crystal & symmetry & system & functional & atomic volume [Å3/atom] \\
\hline
monoclinic ordered Sn0.2Ge0.7Si0.1 & Cm, no. 8 & - & r2SCAN+SOC & 24.7 \\
monoclinic AlGa3Sb3As & Pm, no. 6 & - & r2SCAN+SOC & 27.4 \\
cubic SnPdPtMg & F-43m, no. 216 & - & r2SCAN+SOC & 16.7 \\
tetragonal ordered Hg0.6Zn0.4Te & I-4m2, no. 119 & +1.2% uniaxial strain parallel to [001] & r2SCAN+D3(BJ) & 32.1 \\
rhombohedral HgSiF6 & R-3, no. 148 & - & HSE06 & 13.5 \\
CdInAlSe3Te & P1 & +3.6% uniaxial strain along [100] & GGA-PBEsol & 28.4 \\
tetragonal WCr3Sb8 & P422, no. 89 & biaxially strained by -2.4% in the (110) plane & GGA-PBEsol & 19.3 \\
tetragonal AlZn3 & I4/mmm, no. 139 & - & LDA & 14.3 \\
rhombohedral Al3B2As5 & R3m, no. 160 & biaxially strained by -2.4% in the (10-10) plane & r²SCAN & 18.5 \\
rhombohedral HfCdN2 & R-3m, no. 166 & - & SOGGA & 14.6 \\
TiTaNbAl5 & P4/mmm & - & r2SCAN+rVV10 & 16.0 \\
hexagonal Sn2Al3RhLa3 & P-62m, no. 189 & - & PET-OMat-S (machine-learned potential) & 24.9 \\